DFT results

r2SCAN+SOC predicts that HfTi$_{5}$N$_{6}$ [P4/mmm] has a near-Fermi-level density of states (DOS, window half-width ≈ 0.4 eV) of 0.406 states/eV per atom.
DFT-PBEsol gives a substitutional gold impurity at the copper site (5-fold site) in Sr$_{2}$MnCu$_{3}$As$_{4}$ [P$\bar{4}$m2] (dopant: Au, 6.67%) (remark: not the ground state; doubtful) a near-Fermi-level density of states (DOS, window half-width ≈ 0.4 eV) of 0.388 states/eV per atom.
DFT (LDA) gives Lu substituting for Sc (14-fold site) in Mg5Sc3 [Cmmm] (1 in 12) a near-Fermi-level density of states (DOS, window half-width ≈ 0.4 eV) of 0.912 states/eV per atom.
SOGGA predicts that a substitutional magnesium impurity at the silver site in AgNiTe$_{2}$ [R$\bar{3}$m] (1 of 7 replaced) has a near-Fermi-level density of states (DOS, window half-width ≈ 0.4 eV) of 0.545 states/eV per atom.
vdW-DF-cx predicts that a substitutional tin impurity at the phosphorus site (site 3 of 3) in Ga$_{6}$Al$_{2}$N$_{5}$P$_{3}$ [Cm] (1 of 6 replaced) has a near-Fermi-level density of states (DOS, window half-width ≈ 0.4 eV) of 0.080 states/eV per atom.
hybrid DFT (HSE06) predicts that a substitutional phosphorus impurity at the tellurium site in Pd$_{6}$SnTe$_{2}$ [P$\bar{6}$2m] (1 of 6 replaced) has a near-Fermi-level density of states (DOS, window half-width ≈ 0.4 eV) of 0.348 states/eV per atom.
DFT (r2SCAN) gives V substituting for Fe in Fe3Te8 [R-3] (1 in 9) a near-Fermi-level density of states (DOS, window half-width ≈ 0.4 eV) of 0.466 states/eV per atom, a DOS spin polarization near E$_{F}$ of -5.89 %, a total spin moment per cell of 13.16 μ_B and a maximum local spin moment of 2.322 μ_B.
r2SCAN+rVV10 predicts that CaZnIn [P31m] has a near-Fermi-level density of states (DOS, window half-width ≈ 0.4 eV) of 0.529 states/eV per atom.